DFT results

Crystal, Symmetry, Case, Method, Result
InGaAlP3, Imm2, -, PBE, volume 22.6 Å³/atom
TiNbAlC, P-3m1, uniaxial [0001] strain of -1.5%, PBEsol, "density of states within about 0.4 eV of the Fermi level 0.361 states/eV per atom; energy relative to the unstrained cell 2.538 meV/atom; uniaxial stress, positive in tension -3.773 GPa"